First-principles data

Within r2SCAN meta-GGA, NbNi2Pt6 (C2/m) is found to have a ΔH_f of -0.35 eV per atom.

Within r2SCAN meta-GGA, InCuCeS3 (Cmcm) is found to have a mean net atomic charge of Ce from Bader analysis of 1.91 e, a mean net atomic charge of Cu from Bader analysis of 0.47 e, a mean net atomic charge of In from Bader analysis of 0.74 e and a mean net atomic charge of S from Bader analysis of -1.04 e.

Bi2Mg (Cmcm) was studied in r²SCAN+rVV10, where its mean net atomic charge of Mg from Bader analysis equals 1.50 e and its mean net atomic charge of Bi from Bader analysis equals -0.75 e.

LiXe3F12As (P2_1) was studied in r²SCAN+rVV10, where its single-crystal elastic constant C44 equals 4.7 GPa, its single-crystal elastic constant C55 equals 4.5 GPa, its single-crystal elastic constant C66 equals 6.0 GPa, its single-crystal elastic constant C15 equals -2.5 GPa, its single-crystal elastic constant C25 equals -1.1 GPa and its single-crystal elastic constant C35 equals 0.1 GPa.

Within r2SCAN meta-GGA, Ni3TaS4 (P-43m) is found to have a ħω_p of 1.31 eV, an rms band velocity at the Fermi level of 2.08 ×10⁵ m/s, an electrical resistivity times electron MFP of 65.7 ×10⁻¹⁶ Ω m² and a spin polarization of the current of -100 %.

Within r²SCAN+U+rVV10, Tl2InVCl6 (P-1) is found to have an EFG V_zz (V) of 7.17 ×10²¹ V/m², a quadrupole asymmetry parameter for vanadium of 0.34, an unsigned quadrupole coupling constant (QCC) of V of 9.02 MHz and a highest zero-field quadrupole resonance frequency of the V nuclei of 1.91 MHz.

Within r2SCAN meta-GGA, AuAs2Te (P2/m) (remark: metallic, and in good metals electrons carry most of the heat) is found to have a ratio of bulk modulus to shear modulus of 2.20, a P-wave velocity V_P of 3.62 km/s, a shear wave velocity of 1.92 km/s, a mean sound speed of 2.15 km/s, a Θ_D of 226 K and an amorphous limit of the lattice thermal conductivity of 0.52 W m-1 K-1.

Within r2SCAN meta-GGA, α-CaZn2P2O8 is found to have a single-crystal elastic constant C45 of -3.5 GPa, a single-crystal elastic constant C46 of -1.8 GPa and a single-crystal elastic constant C56 of -10.7 GPa.

Ni2CuGa (P4/mmm) was studied in r2SCAN meta-GGA, where its average Bader volume of Ni equals 11.4 Å^3, its average Bader volume of Cu equals 11.0 Å^3 and its average Bader volume of Ga equals 11.3 Å^3.

Within r2SCAN meta-GGA, Ga4Zn3PtCa2 (P-4m2) is found to have a color coordinate L* of 83, a colour parameter a* of 5, a color parameter b* of 10 and a C* value in CIELAB color space of 12.

Within r2SCAN meta-GGA, Al2ZnTi6 (C2/m) is found to have a mean atomic volume of 16.5 Å3/atom.

Within r2SCAN meta-GGA, IrSc6Sb2 (P-62m) is found to have a d ln μ/d ln V of the magnetic moment μ of 0.35 and a bulk modulus B of 82.6 GPa.

PbTlNaCl6 (P-31c) was studied in r²SCAN+rVV10, where its 3p orbital population per Cl atom (occupied states) equals 5.5 and its occupied Cl 3p band center relative to the valence band maximum equals -1.59 eV.

Ca2CrO3(PO4) (Cm) was studied in r²SCAN+U, where its mean atomic volume equals 13.8 Å3/atom.

Within r2SCAN meta-GGA, Ni9Pt2Sb (P4/mmm) is found to have a μ_0M_s of 0.47 T and a Fermi-level spin polarization of -62 %.

Within r2SCAN meta-GGA, AuPd3Sr2Ge4 (P-4m2) is found to have a single-crystal elastic constant C11 of 140 GPa, a single-crystal elastic constant C12 of 47.1 GPa, a single-crystal elastic constant C13 of 80.0 GPa, a single-crystal elastic constant C33 of 130 GPa, a single-crystal elastic constant C44 of 38.8 GPa and a single-crystal elastic constant C66 of 18.2 GPa.